Calculated properties

According to r²SCAN+D3(BJ), Lu3H3I2ClBr3 (space group Cm) has an average nearest-neighbor distance at the 3-coordinate Lu site of 2.169 angstrom.